GGA-PBEsol run on Bi3AsTe3 (P21/m), (010) face, 6.5 Å slab finished: work function φ = 4.0 eV